Computed values

* tetragonal AgTi₄ [I4/mmm]: PET-OMat-S (machine-learned potential) bulk modulus 98 GPa
* orthorhombic Nb₂Ru₃Al [Cmmm]: PBEsol bulk modulus 248 GPa
* hexagonal Ti₄AuInN₂ [P6̄m2]: PET-OMat-S (machine-learned potential) bulk modulus 146 GPa
* cubic HfCu₂Zn [Fm3̄m]: WC bulk modulus 153 GPa
* PtTiCu2 [Cmmm]: PET-OMat-S (machine-learned potential) bulk modulus 158 GPa
* tetragonal AgCu₂SbSe₄ [I4̄2m]: PBEsol bulk modulus 64 GPa
* hexagonal MgRh₅ [P6̄2m]: PBEsol bulk modulus 218 GPa
* tetragonal LaCo₂In₂B [P4/mmm]: PET-OMat-S (machine-learned potential) bulk modulus 100 GPa
* tetragonal Rb₂Cd₂F₄BrCl [I4mm]: PET-MAD-S 1.6 (machine-learned potential) bulk modulus 27 GPa
* Zr3C2N [P-3m1]: MACE-MPA-0 (machine-learned potential) bulk modulus 264 GPa
* tetragonal ZnVGe [P4/nmm]: SevenNet-l3i5 (machine-learned potential) bulk modulus 117 GPa
* trigonal Pd₂CuAl₃ [P3̄m1]: PBEsol bulk modulus 159 GPa
* trigonal Sn₃TeS₃Se₂ [P3m1]: rVV10 bulk modulus 34 GPa
* orthorhombic Ta₅Ru₃ [Cmmm]: PET-OMat-S (machine-learned potential) bulk modulus 232 GPa
* rhombohedral Cs₂Rb₂CdP₂ [R3̄m]: PBEsol bulk modulus 15 GPa
* monoclinic MgAgGaTe₃ [Cm]: PET-MAD-S 1.6 (machine-learned potential) bulk modulus 41 GPa
* cubic SrLaAgGe [F4̄3m]: HSE06 bulk modulus 48 GPa
* tetragonal Cd₅S₂Te₃ [I4̄m2]: PBEsol bulk modulus 48 GPa
* CsRb4I2Cl3 [Immm]: HSE12s bulk modulus 12 GPa
* rhombohedral CdAlAsS [R3m]: PBEsol bulk modulus 67 GPa
* cubic CdHe₂HfF₆ [Fm3̄m]: PBEsol bulk modulus 75 GPa
* trigonal InGa₃P₂Sb₂ [P3m1]: PBEsol bulk modulus 61 GPa
* cubic BAs, at a pressure of 6 GPa: AFQMC bulk modulus 170 GPa [measured: BAs (cubic, F-43m) at ambient pressure: bulk modulus 142 GPa (single crystal)]
* AgF2H [P63/mmc]: PET-MAD-S 1.6 (machine-learned potential) bulk modulus 46 GPa
* monoclinic CaOBr [C2/m]: PBEsol bulk modulus 14 GPa
* orthorhombic PtZn₃ [Pmm2]: PBEsol bulk modulus 149 GPa
* orthorhombic TaNb₂W₂Mo [Cmmm]: PBEsol bulk modulus 249 GPa
* orthorhombic LuAuOS [Cmme]: PBEsol bulk modulus 100 GPa
* rhombohedral Hf₂Ti₃Rh [R3̄m]: PBEsol bulk modulus 142 GPa
* Hf3NbSn2 [Amm2]: MACE-MPA-0 (machine-learned potential) bulk modulus 120 GPa
* monoclinic SrLaAgS₃ [C2/m]: PET-OMAD-S (machine-learned potential) bulk modulus 49 GPa
* orthorhombic GaAsO₄ [Cmmm]: SevenNet-0 (machine-learned potential) bulk modulus 177 GPa